First-principles data

According to DFT-HSE06, Cu2ZnO4 in R3m has a theoretical minimum direct band gap of 0.75 eV.

According to r2SCAN+U, MnTiP2O8 in R3, rhombohedral has a theoretical minimum direct band gap of 1.28 eV.